First-principles data

amorphous In-Zn oxide (In:Zn = 1:3), O atom (bonded to 1 In and 2 Zn at 1.93 to 2.03 Å), defect-free, quenched sample 5 / HSE06 on r2SCAN geometries (remark: such values missed their lab check; a learned potential made the glass; the sign means little, as η is near 1) / ¹⁷O C_Q: -5.11 MHz